Computed values

| Formula | Symmetry | System | Method | Remark | Result |
|---|---|---|---|---|---|
| CF$_{4}$ on the (211) surface of rhodium | - | - | detailed balance with unit sticking on optB88-vdW//rev-vdW-DF2 | the same calculation in rev-vdW-DF2 missed its lab check on binding energies | log10(k$_{des}$/s⁻¹) at 200 °C 12.3; log10(k$_{des}$/s⁻¹) at 300 °C 12.6; log10(k$_{des}$/s⁻¹) at 400 °C 12.8 |
| F–P bond cleavage in adsorbed PF on Mo(110), leaving F* and P* | - | - | rev-vdW-DF2 | not checked against measurements | ΔE of reaction with adsorbates at infinite separation -1.05 eV |
| L12 Zr$_{3}$Al | - | (001) single crystal, transport along [100], fully diffuse surface scattering (p = 0) | r2SCAN + a Boltzmann size-effect model | not checked against measurements; its bulk resistivity comes from a calculation that missed its lab check | ρ(295 K) of a square wire, w = h = 5 nm 66.3 μΩ·cm; ρ(295 K) of a square wire, w = h = 10 nm 50.0 μΩ·cm; ρ(295 K) of a square wire, w = h = 20 nm 42.4 μΩ·cm |
| 2,2,6,6-tetramethyl-3,5-heptanedione (enol) adsorbed on Si(100)-(2×1), with one H on each dimer atom | - | coverage 0.42 per nm², intact | r2SCAN+rVV10 | at best metastable, as a reacted form is lower in r2SCAN+rVV10 | surface distortion energy 0.01 eV; deformation energy of the adsorbate 0.01 eV; E$_{int}$ between the deformed adsorbate and surface -0.51 eV; nonlocal correlation contribution to the adsorption energy (dispersion) -0.41 eV |
| one nitrogen atom introduced into the amorphous Ru$_{50}$Ta$_{50}$ structure | - | in one cell, at the highest saddle of the easiest endless path, with nearby atoms Ru 2.02, Ta 2.03, Ru 2.06, Ta 2.12, Ta 2.21, Ta 2.57 Å away, without zero-point energy | r²SCAN | not checked against measurements; for H in metallic glasses such barriers are mostly above the measured ones; a learned potential made the glass | energy barrier to permeation per permeating atom measured from gas-phase N$_{2}$ -0.11 eV; energy barrier to diffusion E$_{diff}$ 1.88 eV |
| O-O dimer formed by self-trapped holes (peroxide, defect charge +2) in a-InGaZnO$_{4}$ at a reduced mass density of 5.24 g/cm³ | - | within a few Å of a VBM O site, initial bond lengths: O–Ga 1.88 Å, O–Zn 1.90 Å, O–In 2.06 Å | HISS | a learned potential made the glass; not checked against measurements, and a related check on crystals missed; a single hole may be bound too weakly; one site in one model | effective electron–electron correlation energy U -0.31 eV |
| corundum (Al$_{2}$O$_{3}$) | - | pair made of carbon replacing aluminum and an aluminum monovacancy, charge +1, spin 3/2, about C1 symmetry, nucleus: O with 4 Al at 1.86 to 2.04 Å, 6.26 Å from the atom with the most spin | r2SCAN on HSE06 geometries | a state with opposed spins is lower; the ground state is unsure; in a test radical the isotropic part was over 25% off the all-electron value | isotropic hyperfine interaction with the oxygen-17 nucleus -10.4 MHz; oxygen-17 anisotropic hyperfine constant b, defined by A∥ = a + 2b -8.07 MHz |
| AlCl₃ adsorbed on monolayer MoSe₂ (freestanding) | - | coverage 0.66 per nm², intact | HSE06-D3//r2SCAN+rVV10 | not checked against measurements; counts from the monomer, though the vapour can be largely dimers | E$_{ad}$ (negative values indicate attraction to the surface) -1.15 eV |
| beta-Ga2O3 | C2/m | As on Ga's site, on the 4i site with 6 O neighbours at a mean 2.00 Å | HSE | - | r$_{min}$(As–O), charge state q = +2 1.82 angstrom; displacement of As from the lattice site in charge state +2 0.04 angstrom; r$_{min}$(As–O), charge state q = 0 1.88 angstrom; displacement of As from the lattice site in charge state 0 0.11 angstrom |
| the reactant complex of the gas-phase reaction Mo(MeCp)(CO)2(NO) + Si(OH)4 → Mo(OSi(OH)3)(CO)2(NO) + MeCpH | - | singlet; second reactant: a molecular model of a silanol, in a model with no Si-H; surface modeled: silica; MeCpH: 1-methylcyclopentadiene | PW6B95-D3(BJ)//ωB97X-D3(BJ) | not checked against measurements | ΔH(298 K) relative to separated reactants -26.8 kJ/mol |
| freestanding ZrO$_{2}$ membrane with (112) faces and 8 cation layers, derived from the tetragonal P42/nmc polymorph | - | Miller indices referred to a 3.6 × 3.6 × 5.2 Å cell, 3 H$_{2}$O adsorbed per 37 Å² surface cell on each side | LDA on r2SCAN+rVV10 geometries | the same calculation in r2SCAN+rVV10 missed its lab check; it may have no barrier to the lower form; only metastable | γ$_{surf}$ (mean of both faces, relative to the crystal and free H2O at 0 K) -0.47 J m⁻²; energy of adsorption on the initially bare film, per H$_{2}$O (negative when energetically favoured) -1.744 eV |
| the gas-phase dissociative ionization e⁻ + HfCp(NMe2)3 → Hf(NMe2)3⁺ + Cp + 2 e⁻ | - | - | ωB97M-V//ωB97X-D3(BJ) | not checked against measurements | 0 K thermochemical limit for the reaction 9.69 eV |